Calculated properties

Task: estimate the ωB97M-V/SMD//B3LYP-D4 result for Ge–H cleavage of Ge(GeH$_3$)$_2$(OH)-H by HF$_2$⁻ (germanium cluster model, aqueous) (3 additional explicit water molecules, 1 M etchant, associative mechanism) (remark: this method missed its lab check; the change with temperature is unreliable; ωB97M-V's barriers for Ge and SiGe are far above those from measured etch rates).
Answer: overall free-energy barrier ΔG‡ (80 °C, largest climb from the reactants or any earlier minimum) 126.7 kJ mol⁻¹ and log₁₀(k$_{TST}$/s⁻¹) per bond (80 °C, [etchant] = 1 M) -5.9

Q: What does ωB97M-V/SMD//B3LYP-D4 give for oxidation by aqueous H$_2$O$_2$ of the Ge–H bond in SiGe modeled as a GeH$_2$(SiH$_3$)–H cluster (3 additional explicit water molecules, 1 M etchant, single-step oxidation) (remark: this method missed its lab check; the change with temperature is unreliable; B3LYP-D4 and ωB97M-V disagree, so the saddle may be misplaced; probably too high, as this functional overestimates saddles with a long O-O bond; ωB97M-V's barriers for Ge and SiGe are far above those from measured etch rates)?
A: The overall free-energy barrier ΔG‡ (80 °C, largest climb from the reactants or any earlier minimum) is 177.6 kJ mol⁻¹ and the log₁₀(k$_{TST}$/s⁻¹) per bond (80 °C, [etchant] = 1 M) is -13.4.

Q: What does ωB97M-V/SMD//B3LYP-D4 give for the Si(GeH$_3$)(SiH$_3$)(OH)-SiH$_3$/OH⁻ etch reaction (SiGe cluster model, Si-Si bond breaking, aqueous) (3 additional explicit water molecules, 1 M etchant, associative mechanism) (remark: this method missed its lab check; the change with temperature is unreliable)?
A: The overall free-energy barrier ΔG‡ (80 °C, largest climb from the reactants or any earlier minimum) is 56.0 kJ mol⁻¹ and the log₁₀(k$_{TST}$/s⁻¹) per bond (80 °C, [etchant] = 1 M) is 4.6.

Task: estimate the ωB97M-V/SMD//B3LYP-D4 result for silicon–fluorine bond cleavage by NH$_3$ in aqueous media on a halogen-etched silicon surface modeled as a Si(SiH$_3$)$_3$–F cluster (3 additional explicit water molecules, 1 M etchant, associative mechanism) (remark: this method missed its lab check; the change with temperature is unreliable).
Answer: overall free-energy barrier ΔG‡ (80 °C, largest climb from the reactants or any earlier minimum) 87.5 kJ mol⁻¹ and log₁₀(k$_{TST}$/s⁻¹) per bond (80 °C, [etchant] = 1 M) -0.1

Task: estimate the ωB97M-V/SMD//B3LYP-D4 result for the wet-etch step in which aqueous H$_2$O$_2$ breaks the Ge-O bond of the GeO$_2$ cluster model GeCl$_3$-OGeH$_3$ while keeping its own O-O bond (3 additional explicit water molecules, 1 M etchant, associative mechanism) (remark: this method missed its lab check; the change with temperature is unreliable).
Answer: overall free-energy barrier ΔG‡ (80 °C, largest climb from the reactants or any earlier minimum) 72.3 kJ mol⁻¹ and log₁₀(k$_{TST}$/s⁻¹) per bond (80 °C, [etchant] = 1 M) 2.2

Task: estimate the ωB97M-V/SMD//B3LYP-D4 result for the aqueous cleavage of the Ge-O bond of Ge(OH)3-OSiH3 (a cluster model of SiGe's oxide) by H3PO4 (3 further explicit waters, etchant at 1 mol/L, associative path) (remark: this method missed its lab check; the change with temperature is unreliable).
Answer: overall free-energy barrier ΔG‡ (80 °C, largest climb from the reactants or any earlier minimum) 52.4 kJ mol⁻¹, log₁₀(k$_{TST}$/s⁻¹) per bond (80 °C, [etchant] = 1 M) 5.1, overall free-energy barrier ΔG‡ (160 °C, largest climb from the reactants or any earlier minimum) 71.8 kJ mol⁻¹ and log₁₀(k$_{TST}$/s⁻¹) per bond (160 °C, [etchant] = 1 M) 4.3

Q: What does ωB97M-V/SMD//B3LYP-D4 give for H$_3$PO$_4$-promoted Si–N hydrolysis of SiH$_3$-NHSiH$_3$ (H-rich nitride/polysilazane cluster model) in water (3 additional explicit water molecules, 1 M etchant, associative mechanism) (remark: this method missed its lab check; the change with temperature is unreliable; ωB97M-V's Si-N barriers are far below those from measured etch rates)?
A: The overall free-energy barrier ΔG‡ (80 °C, largest climb from the reactants or any earlier minimum) is 60.4 kJ mol⁻¹, the log₁₀(k$_{TST}$/s⁻¹) per bond (80 °C, [etchant] = 1 M) is 3.9, the overall free-energy barrier ΔG‡ (160 °C, largest climb from the reactants or any earlier minimum) is 74.9 kJ mol⁻¹ and the log₁₀(k$_{TST}$/s⁻¹) per bond (160 °C, [etchant] = 1 M) is 3.9.

Q: What does ωB97M-V/SMD//B3LYP-D4 give for Si-O bond breaking by F⁻(aq) in SiO$_2$ modeled as a Si(OH)$_3$-OSiH$_3$ cluster (4 additional explicit water molecules, 1 M etchant, associative mechanism) (remark: this method missed its lab check; the change with temperature is unreliable)?
A: The overall free-energy barrier ΔG‡ (80 °C, largest climb from the reactants or any earlier minimum) is 67.8 kJ mol⁻¹ and the log₁₀(k$_{TST}$/s⁻¹) per bond (80 °C, [etchant] = 1 M) is 2.8.

Q: What does ωB97M-V/SMD//B3LYP-D4 give for the Si-N cleavage reaction in silicon nitride wet etching by aqueous OH⁻ (model cluster Si(NH$_2$)(OH)$_2$-NH$_2$) (3 additional explicit water molecules, 1 M etchant, associative mechanism) (remark: this method missed its lab check; the change with temperature is unreliable; ωB97M-V's Si-N barriers are far below those from measured etch rates)?
A: The overall free-energy barrier ΔG‡ (80 °C, largest climb from the reactants or any earlier minimum) is 58.7 kJ mol⁻¹ and the log₁₀(k$_{TST}$/s⁻¹) per bond (80 °C, [etchant] = 1 M) is 4.2.

Q: What does ωB97M-V/SMD//B3LYP-D4 give for the reaction in which HF, acting with HCl, splits the Si–O bond of Si(CH$_3$)(OH)$_2$–OSiH$_3$ (a cluster model of a low-dielectric-constant organosilicate) in water (reactants plus 3 explicit H2O, preformed etchant complex conc. 1 M, associative mechanism) (remark: this method missed its lab check; the change with temperature is unreliable)?
A: The overall free-energy barrier ΔG‡ (80 °C, largest climb from the reactants or any earlier minimum) is 67.9 kJ mol⁻¹ and the decadic logarithm of the Eyring–Polanyi rate per bond in s⁻¹ at 80 °C with the pre-formed etchant complex at 1 mol dm⁻³ is 2.8.

Q: What does ωB97M-V/SMD//B3LYP-D4 give for ethylenediamine-assisted hydrolysis of the Si–Ge bond in Si(GeH$_3$)(OH)$_2$-GeH$_3$ (SiGe cluster model) in aqueous solution (3 additional explicit water molecules, 1 M etchant, associative mechanism) (remark: this method missed its lab check; the change with temperature is unreliable; ωB97M-V's barriers for Ge and SiGe are far above those from measured etch rates)?
A: The overall free-energy barrier ΔG‡ (80 °C, largest climb from the reactants or any earlier minimum) is 51.3 kJ mol⁻¹ and the log₁₀(k$_{TST}$/s⁻¹) per bond (80 °C, [etchant] = 1 M) is 5.3.

Task: estimate the ωB97M-V/SMD//B3LYP-D4 result for the Ge(SiH$_3$)(OH)$_2$-SiH$_3$ + H$_2$O$_2$ reaction in water (Ge–Si bond oxidation, cluster model of SiGe) (microsolvated by 3 additional H2O, c(etchant) = 1 mol/L, oxidation in multiple steps) (remark: this method missed its lab check; the change with temperature is unreliable; ωB97M-V's barriers for Ge and SiGe are far above those from measured etch rates).
Answer: overall free-energy barrier ΔG‡ (80 °C, largest climb from the reactants or any earlier minimum) 97.1 kJ mol⁻¹ and log₁₀(k$_{TST}$/s⁻¹) per bond (80 °C, [etchant] = 1 M) -1.5

Q: What does ωB97M-V/SMD//B3LYP-D4 give for Ge–Ge bond scission in GeH$_2$(GeH$_3$)-GeH$_3$ (Ge cluster model) by aqueous OH⁻ in the presence of N(CH$_3$)$_4$⁺ (extra explicit H2O: 3, etchant: 1 mol/L, preassociated, pathway: direct, no adduct) (remark: this method missed its lab check; the change with temperature is unreliable; ωB97M-V's barriers for Ge and SiGe are far above those from measured etch rates)?
A: The overall free-energy barrier ΔG‡ (80 °C, largest climb from the reactants or any earlier minimum) is 110.5 kJ mol⁻¹ and the decadic logarithm of the Eyring–Polanyi rate per bond in s⁻¹ at 80 °C with the pre-formed etchant complex at 1 mol dm⁻³ is -3.5.

Q: What does ωB97M-V/SMD//B3LYP-D4 give for Si–Si bond cleavage in the silicon cluster model SiH(SiH$_3$)$_2$-SiH$_3$ by HF with HCl in aqueous solution (extra explicit H2O: 3, etchant: 1 mol/L, preassociated, pathway: direct, no adduct) (remark: this method missed its lab check; the change with temperature is unreliable)?
A: The overall free-energy barrier ΔG‡ (80 °C, largest climb from the reactants or any earlier minimum) is 138.0 kJ mol⁻¹ and the decadic logarithm of the Eyring–Polanyi rate per bond in s⁻¹ at 80 °C with the pre-formed etchant complex at 1 mol dm⁻³ is -7.5.

Task: estimate the ωB97M-V/SMD//B3LYP-D4 result for the aqueous cleavage of the Si-O bond of Si(OH)3-OSiH3 (a cluster model of SiO2) by acid hydrolysis with H3O⁺ (3 further explicit waters, etchant at 1 mol/L, associative path) (remark: this method missed its lab check; the change with temperature is unreliable; probably too high, as the hydronium must stay beside the bond).
Answer: overall free-energy barrier ΔG‡ (80 °C, largest climb from the reactants or any earlier minimum) 97.0 kJ mol⁻¹, log₁₀(k$_{TST}$/s⁻¹) per bond (80 °C, [etchant] = 1 M) -1.5, overall free-energy barrier ΔG‡ (160 °C, largest climb from the reactants or any earlier minimum) 113.6 kJ mol⁻¹ and log₁₀(k$_{TST}$/s⁻¹) per bond (160 °C, [etchant] = 1 M) -0.7

Q: What does ωB97M-V/SMD//B3LYP-D4 give for the aqueous cleavage of the Ti-O bond of TiF3-OTi(OH)3 (a cluster model of TiO2) by OH⁻ (3 further explicit waters, etchant at 1 mol/L, hydrolysis) (remark: this method missed its lab check; the change with temperature is unreliable; the metal has fewer neighbors than in many solids, so may react far more easily than its film; the metal may hold too few waters; ωB97M-V's barriers on metals are below measured ones; forms with a further bridge, which can be much lower, were left out)?
A: The overall free-energy barrier ΔG‡ (80 °C, largest climb from the reactants or any earlier minimum) is 44.2 kJ mol⁻¹ and the log₁₀(k$_{TST}$/s⁻¹) per bond (80 °C, [etchant] = 1 M) is 6.3.

Task: estimate the ωB97M-V/SMD//B3LYP-D4 result for the aqueous cleavage of the Ge-Si bond of GeH(SiH3)F-SiH3 (a cluster model of SiGe) by F⁻ (3 further explicit waters, etchant at 1 mol/L, associative path) (remark: this method missed its lab check; the change with temperature is unreliable; ωB97M-V's barriers for Ge and SiGe are far above those from measured etch rates).
Answer: overall free-energy barrier ΔG‡ (80 °C, largest climb from the reactants or any earlier minimum) 154.2 kJ mol⁻¹ and log₁₀(k$_{TST}$/s⁻¹) per bond (80 °C, [etchant] = 1 M) -9.9

Q: What does ωB97M-V/SMD//B3LYP-D4 give for hydrolytic Si–N scission by liquid H2O in a Si(NH$_2$)$_3$-NHSiH$_3$ cluster representing silicon nitride (3 additional explicit water molecules, pure water, associative mechanism) (remark: this method missed its lab check; the change with temperature is unreliable; ωB97M-V's Si-N barriers are far below those from measured etch rates)?
A: The overall free-energy barrier ΔG‡ (80 °C, largest climb from the reactants or any earlier minimum) is 86.1 kJ mol⁻¹, the log10 of the pseudo-first-order Eyring rate constant per bond in s⁻¹ at 80 °C in pure water is 0.1, the overall free-energy barrier ΔG‡ (160 °C, largest climb from the reactants or any earlier minimum) is 99.3 kJ mol⁻¹ and the log10 of the pseudo-first-order Eyring rate constant per bond in s⁻¹ at 160 °C in pure water is 1.0.

Task: estimate the ωB97M-V/SMD//B3LYP-D4 result for the wet-etch step in which aqueous NH$_2$O⁻ cleaves the SiC or SiCO model cluster Si(OH)$_3$-CH$_2$SiH$_3$ at the Si-C bond (3 additional explicit water molecules, 1 M etchant, associative mechanism) (remark: this method missed its lab check; the change with temperature is unreliable; B3LYP-D4 and ωB97M-V disagree, so the saddle may be misplaced).
Answer: overall free-energy barrier ΔG‡ (80 °C, largest climb from the reactants or any earlier minimum) 125.9 kJ mol⁻¹ and log₁₀(k$_{TST}$/s⁻¹) per bond (80 °C, [etchant] = 1 M) -5.7

Q: What does ωB97M-V/SMD//B3LYP-D4 give for the aqueous cleavage of the Ti-N bond of Ti(OH)3-NHTi(OH)3 (a cluster model of the oxidised surface of a nitride of Ti) by HBr (3 further explicit waters, etchant at 1 mol/L, its parts already together, a path on which the metal first binds the new group) (remark: this method missed its lab check; the change with temperature is unreliable; the metal has fewer neighbors than in many solids, so may react far more easily than its film; the metal may hold too few waters; ωB97M-V's barriers on metals are below measured ones; forms with a further bridge, which can be much lower, were left out)?
A: The overall free-energy barrier ΔG‡ (80 °C, largest climb from the reactants or any earlier minimum) is 33.9 kJ mol⁻¹ and the decadic logarithm of the Eyring–Polanyi rate per bond in s⁻¹ at 80 °C with the pre-formed etchant complex at 1 mol dm⁻³ is 7.9.

Task: estimate the ωB97M-V/SMD//B3LYP-D4 result for the aqueous cleavage of the Ga-O bond of Ga(OH)2(H2O)-OZn(OH)(H2O)2 (a cluster model of an oxide of In, Ga, Zn or Sn, such as IGZO or ITO) by water (3 further explicit waters, in pure water, hydrolysis) (remark: this method missed its lab check; the change with temperature is unreliable; the metal has fewer neighbors than in many solids, so may react far more easily than its film; the metal may hold too few waters; ωB97M-V's barriers on metals are below measured ones; forms with a further bridge, which can be much lower, were left out).
Answer: overall free-energy barrier ΔG‡ (80 °C, largest climb from the reactants or any earlier minimum) 53.0 kJ mol⁻¹, log10 of the pseudo-first-order Eyring rate constant per bond in s⁻¹ at 80 °C in pure water 5.0, overall free-energy barrier ΔG‡ (160 °C, largest climb from the reactants or any earlier minimum) 68.3 kJ mol⁻¹ and log10 of the pseudo-first-order Eyring rate constant per bond in s⁻¹ at 160 °C in pure water 4.7

Q: What does ωB97M-V/SMD//B3LYP-D4 give for the wet-etch step in which aqueous HF$_2$⁻ cleaves the SiC or SiCO model cluster Si(OH)$_3$-CH$_2$SiH$_3$ at the Si-C bond (1 further explicit water, etchant at 1 mol/L, associative path) (remark: this method missed its lab check; the change with temperature is unreliable; B3LYP-D4 and ωB97M-V disagree, so the saddle may be misplaced; with so few waters the separated reactants lie too high, so the etchant seems too reactive)?
A: The overall free-energy barrier ΔG‡ (80 °C, largest climb from the reactants or any earlier minimum) is 144.4 kJ mol⁻¹ and the log₁₀(k$_{TST}$/s⁻¹) per bond (80 °C, [etchant] = 1 M) is -8.5.

Q: What does ωB97M-V/SMD//B3LYP-D4 give for the aqueous cleavage of the In-O bond of In(OH)2(H2O)-OGa(OH)2(H2O) (a cluster model of an oxide of In, Ga, Zn or Sn, such as IGZO or ITO) by H2O2 (keeping its O-O bond) (3 added explicit waters, c(etchant) = 1 mol/L, via initial addition of the new group to the metal) (remark: this method missed its lab check; the change with temperature is unreliable; the metal has fewer neighbors than in many solids, so may react far more easily than its film; the metal may hold too few waters; ωB97M-V's barriers on metals are below measured ones; forms with a further bridge, which can be much lower, were left out)?
A: The overall free-energy barrier ΔG‡ (80 °C, largest climb from the reactants or any earlier minimum) is 43.8 kJ mol⁻¹ and the log₁₀(k$_{TST}$/s⁻¹) per bond (80 °C, [etchant] = 1 M) is 6.4.

Q: What does ωB97M-V/SMD//B3LYP-D4 give for the aqueous cleavage of the Si-O bond of SiF2-O in the ring SiF2O(SiH2O)3 (a cluster model of SiO2) by OH⁻ (3 further explicit waters, etchant at 1 mol/L, associative path) (remark: this method missed its lab check; the change with temperature is unreliable)?
A: The overall free-energy barrier ΔG‡ (80 °C, largest climb from the reactants or any earlier minimum) is 66.7 kJ mol⁻¹ and the log₁₀(k$_{TST}$/s⁻¹) per bond (80 °C, [etchant] = 1 M) is 3.0.